r2SCAN+D3(BJ) gives sodium aluminum vanadium oxide (NaAlVO4) [I-4] a highest spin magnetic moment among all atomic sites of 0.776 μB.

HISS predicts that lithium iridium oxide (Li3IrO4) [Cmmm] (remark: not the ground state) has a highest spin magnetic moment among all atomic sites of 0.998 μB.

HSE06 gives manganese bismuth iodide (Mn3BiI3) [Pm] (remark: not the ground state; doubtful: it relaxed to a cell whose proportions differ from the given one's by over 8%) a highest spin magnetic moment among all atomic sites of 4.722 μB.

PBEsol predicts that molybdenum vanadium telluride (MoVTe4) [P-6m2] has a highest spin magnetic moment among all atomic sites of 1.243 μB.

HSE06 gives Sr2Fe2OS2Cl2 [I4/mmm] a highest spin magnetic moment among all atomic sites of 3.571 μB.

HISS predicts that magnesium titanium niobium oxide (Mg2TiNbO6) [R3] has a highest spin magnetic moment among all atomic sites of 0.765 μB.

r2SCAN+rVV10 gives lanthanum aluminum nickel oxide (La2AlNiO6) [C2/m] a highest spin magnetic moment among all atomic sites of 0.901 μB.

r2SCAN+SOC gives manganese telluride (MnTe) [I-4m2] a highest spin magnetic moment among all atomic sites of 4.375 μB and a maximum absolute m_orb over all atomic sites of 0.018 μB. In the lab, MnTe (NiAs type, P63/mmc) shows an ordered moment of 5 μB (for Mn).

HSE06 gives silver scandium manganese chloride (AgScMnCl6) [P312] (on the lattice of KScMnCl6) a highest spin magnetic moment among all atomic sites of 4.652 μB.

r2SCAN predicts that Rb2MnCl4 [I4/mmm] has a highest spin magnetic moment among all atomic sites of 4.513 μB. When Rb2MnCl4 (I4/mmm) is measured, the ordered moment is 4.4 μB (tetragonal, for Mn, 4.2 K).

HSE06 gives Mn7S3Te4 [Imm2] (on the lattice of Zn7S3Te4) a highest spin magnetic moment among all atomic sites of 4.581 μB.

r2SCAN+rVV10 predicts that MoGaOBr4 [C2] has a highest spin magnetic moment among all atomic sites of 0.863 μB.